## W0.5Mo0.5Se2/MoTe2 heterobilayer
HSE06 with r2SCAN's spin-orbit shift results
calculated energy gap of the bottom layer: 1.37 eV
calculated energy gap of the top layer: 1.76 eV

## TiTc(100) deposited on 6H SiC(10-10)
r2SCAN+rVV10 results
shortest nearest-neighbor distance across the interface: 2.09 angstrom
interfacial dipole energy: -1.02 eV

## TaAs(103) deposited on Sb2Te3(0001)
r2SCAN+rVV10 results
shortest nearest-neighbor distance across the interface: 2.99 angstrom
interfacial dipole energy: 0.418 eV

## P21/c BaO2H2(10-1) on P-3m1 CaI2(0001)
r2SCAN+rVV10 results
ideal work of separation (W_sep): 0.274 J/m2
shortest nearest-neighbor distance across the interface: 2.23 angstrom
interfacial dipole energy: -1.37 eV

## GaO2H(100) deposited on KCl(100)
r2SCAN+rVV10 results
ideal work of separation (W_sep): 0.409 J/m2
shortest nearest-neighbor distance across the interface: 2.67 angstrom
interfacial dipole energy: 0.570 eV

## rhombohedral MoS2(0001) covered by BaF2(111)
r2SCAN+rVV10 with HSE06 band edges results
valence band step from the substrate to the film: -3.42 eV
conduction band step from the substrate to the film: 4.00 eV

## film of Re3Bi on a-ZrO2
r2SCAN results
remark: a learned potential made the glass; this method failed a lab check: effective work function on HfO₂
gate electrode EWF: 4.43 eV

## SnO/WSSe heterobilayer
HSE06 with r2SCAN's spin-orbit shift results
calculated energy gap of the bottom layer: 1.90 eV
calculated energy gap of the top layer: 3.96 eV

## Ir(001) on CaZrO3(001) (orthorhombic perovskite structure)
r2SCAN+rVV10 with HSE06 band edges results
n-SBH: 2.51 eV

## TiN(100) deposited on AgInTe2(001)
r2SCAN+rVV10 results
shortest nearest-neighbor distance across the interface: 2.87 angstrom
interfacial dipole energy: -2.95 eV

## Nb3S4(10-10) deposited on W2C(010)
r2SCAN+rVV10 results
ideal work of separation (W_sep): 2.44 J/m2
shortest nearest-neighbor distance across the interface: 2.16 angstrom

## Mg(OH)2 on SnSe
r2SCAN+rVV10 with HSE06 band edges results
remark: this method failed a lab check: barrier for holes
valence band step from the top layer to the bottom layer: 1.10 eV

## Tl2O(0001) deposited on TbNiSb(110)
r2SCAN+rVV10 results
ideal work of separation (W_sep): 0.960 J/m2
shortest nearest-neighbor distance across the interface: 2.68 angstrom
interfacial dipole energy: 0.122 eV

## InGaSb2(001) [zincblende (100)] deposited on BaAgP(10-10)
r2SCAN+rVV10 results
ideal work of separation (W_sep): 1.01 J/m2
shortest nearest-neighbor distance across the interface: 2.59 angstrom
interfacial dipole energy: 0.611 eV

## CdTe(110) with a Cu3Al(100) overlayer
r2SCAN+rVV10 with HSE06 band edges results
remark: this method failed a lab check: a barrier's change between two metals on one substrate
n-SBH: 0.192 eV
p-SBH: 1.10 eV

## AlOCl/WSeTe heterobilayer
r2SCAN+rVV10 results
binding energy between the layers: 12.9 meV Å⁻²
vdW gap width: 3.69 angstrom
interface dipole potential step: -0.110 eV